Zn5Cd3S5Se3 in Cm, No. 8, neutral zinc-site vacancy (site 4 of 5), 32-atom supercell; LDA (remark: doubtful); total spin moment ms of the cell: 0.089 Bohr magnetons; largest atomic spin magnetic moment: 0.018 Bohr magnetons
germanium in P42/mnm, No. 136, (101) slab, hydrogen-terminated film, 9.7 Å thick; r2SCAN+D3(BJ); ionization potential (IP): 5.19 eV
BiBa2SbO6 in R-3, No. 148; rMS-RPBEl; formation energy referenced to the R-3 phases of BaBiO3 and BaSbO3: -119.7 meV/atom
Y4GaTeSe2 in P2/m, neutral Ga-on-Se antisite (site 2 of 2), 32-atom cell; r²SCAN; mean radial shift ⟨Δr⟩ of the defect's first neighbours (negative if inward): -0.072 Å; maximum host-atom displacement: 0.095 Å
TlRbClBr in P4/mmm, No. 123, neutral native rubidium interstitial, 32-atom supercell; DD-r2SCANH; calculated largest energy gap near the Fermi level: 2.988 eV; total spin moment ms of the cell: 1 Bohr magnetons; largest atomic spin magnetic moment: 0.104 Bohr magnetons
chalcopyrite CuGaTe2 in I-42d; HSE06; calculated largest energy gap near the Fermi level: 1.307 eV; calculated HOMO-LUMO energy gap ΔEHL: 1.307 eV; vs expt.: band gap = 1.23 eV (chalcopyrite)
GaIn2ScN4 in R3m, No. 160, phosphorus-on-nitrogen substitution (next to 3 Ga and 3 In), 25% P doping; HSE06; calculated HOMO-LUMO energy gap ΔEHL: 0.000 eV
MgSrSe2 in R-3m, No. 166, (10-10) slab, t_film = 9.5 Å; HISS (remark: doubtful: the cells may differ in a second way, such as a distortion that only some of them made, so their differences needn't come from the stated change); calculated VBM–CBM gap: 2.01 eV
NiVZr in Amm2, No. 38, neutral antisite vanadium on the nickel sublattice (next to 2 Ni, 4 V and 6 Zr), 36-atom supercell, referenced to the pure elements; PET-OMat-S (machine-learned potential); formation enthalpy: 0.73 eV
CuAg2PTe4 in I-4, No. 82, palladium-on-silver substitution (site 2 of 2), substitution level 1/8; MS0 (remark: doubtful: it includes the strain energy of another functional's geometry); substitution energy: -0.02 eV
CaWO4 in I41/a, (101) surface, 4.7 Å film; r²SCAN; calculated smallest direct gap: 5.599 eV
Au2PdHf in Pmmn, No. 59, (001) slab, t_film = 20.0 Å; MS0; D(E) averaged from about 0.2 eV below to about 0.2 eV above EF: 0.466 states/eV per atom